First-principles data

## ZnFe2O4 (zinc iron oxide) (Imma)
DFT-HSE06 results
net magnetization: 0.00 μ_B/atom